Simulation summary

Compound, Symmetry, Case, Theory, Remark, Result
Al2InYN4, "P2/m, #10", -, GGA-PBEsol, -, hole effective mass (harmonic mean over directions) 0.577 m_e; G_Hill 123.8 GPa; VRH Young's modulus 309.2 GPa; Hill-averaged Poisson ratio 0.248; longitudinal sound velocity v_l (polycrystalline) 7.842 km/s
Mg4SeTe3, "P3m1, #156", -, RPBE, -, hole effective mass (harmonic mean over directions) 0.535 m_e
Ga5AlP4As2, P3m1, -, r²SCAN, -, hole effective mass (harmonic mean over directions) 0.215 m_e
Zn3MgO4, "Cc, #9", -2% biaxial strain parallel to (001), GGA-PBEsol, -, hole effective mass (harmonic mean over directions) 0.669 m_e; elastic strain energy 5.333 meV per atom; average in-plane stress (σ_xx + σ_yy)/2 (tensile > 0) -3.418 GPa
La3Si2N3O4, "I-4m2, #119", -, r2SCAN+D3(BJ), -, hole effective mass (harmonic mean over directions) 1.061 m_e
Ga3InN4, "Pm, #6", "ε_[010] = -1%, uniaxial", LDA, -, hole effective mass (harmonic mean over directions) 0.283 m_e
Ta2SrBa3O9, "P-3m1, #164", +2% biaxial strain parallel to (11-20), LDA, doubtful, hole effective mass (harmonic mean over directions) 1.719 m_e
NbTaLiRbO6, "R3m, #160", -, GGA-PBE, -, hole effective mass (harmonic mean over directions) 1.564 m_e
aluminium oxide, "R3m, #160", -, GGA-PBEsol, -, hole effective mass (harmonic mean over directions) 0.772 m_e
Sn2ScKO6, "Amm2, #38", -, revTPSS, -, hole effective mass (harmonic mean over directions) 1.599 m_e
SnPbK2Br6, "P4/mmm, #123", at 0.5 GPa, GGA-PBE, -, hole effective mass (harmonic mean over directions) 0.097 m_e
LaTeCl, "P6_3mc, #186", -, PBE+D3(BJ), -, hole effective mass (harmonic mean over directions) 1.552 m_e; G_Hill 17.02 GPa; VRH Young's modulus 45.15 GPa; C11 61.51 GPa; C12 31.97 GPa